Computed values

compound; symmetry; functional; formation energy from the elements [eV atom⁻¹]
AgCuAl2Te4; I-4; r2SCAN+rVV10; -0.39